gaseous IrO2Br, name: bromodioxoiridium by binary-encounter-Bethe (BEB) theory on G0W0 levels//ωB97X-D3(BJ) (remark: not checked against measurements) → total electron-impact ionization cross section at 100 eV 11.8 Å², total electron-impact ionization cross section at 200 eV 9.69 Å², total electron-impact ionization cross section at 500 eV 5.87 Å², total electron-impact ionization cross section at 1000 eV 3.61 Å²
gaseous YCl3(NHMe2), name: trichloro(dimethylamine)yttrium by binary-encounter-Bethe (BEB) theory on G0W0 levels//ωB97X-D3(BJ) (remark: not checked against measurements) → total electron-impact ionization cross section at 100 eV 22.2 Å², total electron-impact ionization cross section at 200 eV 17.3 Å², total electron-impact ionization cross section at 500 eV 9.95 Å², total electron-impact ionization cross section at 1000 eV 5.99 Å²
gaseous GeClBr3, name: tribromochlorogermane by binary-encounter-Bethe (BEB) theory on G0W0 levels//ωB97X-D3(BJ) (remark: not checked against measurements) → total electron-impact ionization cross section at 100 eV 17.4 Å², total electron-impact ionization cross section at 200 eV 13.0 Å², total electron-impact ionization cross section at 500 eV 7.26 Å², total electron-impact ionization cross section at 1000 eV 4.31 Å²
gaseous ZrCl4(SMe2), name: tetrachloro(dimethyl sulfide)zirconium by binary-encounter-Bethe (BEB) theory on G0W0 levels//ωB97X-D3(BJ) (remark: not checked against measurements) → total electron-impact ionization cross section at 100 eV 26.8 Å², total electron-impact ionization cross section at 200 eV 20.6 Å², total electron-impact ionization cross section at 500 eV 11.8 Å², total electron-impact ionization cross section at 1000 eV 7.08 Å²
gaseous Si(GeH3)F3, name: trifluoro(germyl)silane by binary-encounter-Bethe (BEB) theory on G0W0 levels//ωB97X-D3(BJ) (remark: not checked against measurements) → total electron-impact ionization cross section at 100 eV 9.80 Å², total electron-impact ionization cross section at 200 eV 8.26 Å², total electron-impact ionization cross section at 500 eV 5.13 Å², total electron-impact ionization cross section at 1000 eV 3.19 Å²
gaseous ZrCl3(OSiMe3), name: trichloro(trimethylsiloxo)zirconium by binary-encounter-Bethe (BEB) theory on G0W0 levels//ωB97X-D3(BJ) (remark: not checked against measurements) → total electron-impact ionization cross section at 100 eV 27.3 Å², total electron-impact ionization cross section at 200 eV 21.3 Å², total electron-impact ionization cross section at 500 eV 12.4 Å², total electron-impact ionization cross section at 1000 eV 7.46 Å²
gaseous AsO(OH)2, name: dihydroxooxoarsenic by binary-encounter-Bethe (BEB) theory on G0W0 levels//ωB97X-D3(BJ) (remark: not checked against measurements) → total electron-impact ionization cross section at 100 eV 8.72 Å², total electron-impact ionization cross section at 200 eV 7.35 Å², total electron-impact ionization cross section at 500 eV 4.52 Å², total electron-impact ionization cross section at 1000 eV 2.79 Å²
gaseous AlH2Br, name: bromodihydridoaluminium by binary-encounter-Bethe (BEB) theory on G0W0 levels//ωB97X-D3(BJ) (remark: not checked against measurements) → total electron-impact ionization cross section at 100 eV 7.53 Å², total electron-impact ionization cross section at 200 eV 5.49 Å², total electron-impact ionization cross section at 500 eV 3.01 Å², total electron-impact ionization cross section at 1000 eV 1.77 Å²
gaseous SO, name: sulfur monoxide by binary-encounter-Bethe (BEB) theory on G0W0 levels//ωB97X-D3(BJ) (remark: not checked against measurements) → total electron-impact ionization cross section at 100 eV 4.61 Å², total electron-impact ionization cross section at 200 eV 3.77 Å², total electron-impact ionization cross section at 500 eV 2.26 Å², total electron-impact ionization cross section at 1000 eV 1.38 Å²
gaseous SnO(OH)2, name: dihydroxooxotin by binary-encounter-Bethe (BEB) theory on G0W0 levels//ωB97X-D3(BJ) (remark: not checked against measurements) → total electron-impact ionization cross section at 100 eV 9.26 Å², total electron-impact ionization cross section at 200 eV 7.70 Å², total electron-impact ionization cross section at 500 eV 4.70 Å², total electron-impact ionization cross section at 1000 eV 2.89 Å²
gaseous NbCl5(AsH3), name: (arsine)pentachloroniobium by binary-encounter-Bethe (BEB) theory on G0W0 levels//ωB97X-D3(BJ) (remark: not checked against measurements) → total electron-impact ionization cross section at 100 eV 25.9 Å², total electron-impact ionization cross section at 200 eV 19.8 Å², total electron-impact ionization cross section at 500 eV 11.2 Å², total electron-impact ionization cross section at 1000 eV 6.72 Å²
gaseous SnCl4(thf), name: tetrachloro(tetrahydrofuran)tin by binary-encounter-Bethe (BEB) theory on G0W0 levels//ωB97X-D3(BJ) (remark: not checked against measurements) → total electron-impact ionization cross section at 100 eV 28.2 Å², total electron-impact ionization cross section at 200 eV 22.0 Å², total electron-impact ionization cross section at 500 eV 12.7 Å², total electron-impact ionization cross section at 1000 eV 7.64 Å²